We ran DFT (r2SCAN) on Li3MgGa2 (P6_3/mmc) and found that its volume per atom is 17.2 A^3/atom.

When Ti2VIn (P4/mmm) is calculated with DFT (r2SCAN), the volume per atom is 17.4 A^3/atom.

We ran DFT (r2SCAN) on CsZnP (P6_3/mmc) and found that its volume per atom is 28.3 A^3/atom.

We ran DFT (r2SCAN) on K5(CN2)3 (Im-3m) and found that its volume per atom is 18.0 A^3/atom.

When double perovskite LiLa2TaO6 is calculated with hybrid DFT (HSE06), the volume per atom is 13.0 A^3/atom.

We ran DFT (r2SCAN) on BaMg2F6 (Pnma) and found that its volume per atom is 13.7 A^3/atom.

When GaSI (Pca2_1) is calculated with r2SCAN+rVV10, the volume per atom is 30.3 A^3/atom.

We ran DFT (r2SCAN) on Li3LuBr6 (C2) and found that its volume per atom is 26.1 A^3/atom.